Computed values

Within HLE17, a neutral silver-site vacancy (V_{Ag}) (5-fold site) in Sr2Ag3InGa4 (space group P-4m2) (30 atoms per supercell) is found to have a near-Fermi-level density of states (DOS, window half-width ≈ 0.4 eV) of 0.511 states/eV per atom.
Zn2VFe3O8 (space group R-3m) was studied in DFT-PBEsol (remark: doubtful), where its near-Fermi-level density of states (DOS, window half-width ≈ 0.4 eV) equals 0.514 states/eV per atom, its spin polarization ratio near the Fermi energy equals -61.01 % and its largest atomic spin magnetic moment equals 3.710 μB.
Neutral tungsten on the niobium site (W_{Nb}) in Nb2WMoSe8 (space group P-6m2) (36 atoms per supercell) was studied in rev-vdW-DF2, where its near-Fermi-level density of states (DOS, window half-width ≈ 0.4 eV) equals 0.392 states/eV per atom.
Within mBEEF, Hf2InC (space group R3m) is found to have a near-Fermi-level density of states (DOS, window half-width ≈ 0.4 eV) of 0.291 states/eV per atom.
A neutral yttrium-site vacancy (V_{Y}) (next to 2 Al and 2 Se) in Y4AlSe2 (space group P2_1/m) (28 atoms per supercell) was studied in HSE12, where its near-Fermi-level density of states (DOS, window half-width ≈ 0.4 eV) equals 0.499 states/eV per atom.
LaNiAuSn2 (space group Cmme) was studied in WC, where its near-Fermi-level density of states (DOS, window half-width ≈ 0.4 eV) equals 0.435 states/eV per atom.
Ti2Ga5 (space group P4/mbm) was studied in PBEsol+D3(BJ)+SOC, where its near-Fermi-level density of states (DOS, window half-width ≈ 0.4 eV) equals 0.564 states/eV per atom.
Within hybrid DFT (HSE06), Hf5Ti3C8 (space group Cm) is found to have a near-Fermi-level density of states (DOS, window half-width ≈ 0.4 eV) of 0.105 states/eV per atom.